Simulation summary

Compound & Space group & Method & Remark & Formation energy referenced to the P-3m1 phases of In2ZrCl6 and Au2ZrCl6 [meV atom⁻¹] \\
\hline
ZrAuInCl6 & P3m1 & r²SCAN & doubtful: the cell and its end members may not have kept one structure & -1.220 \\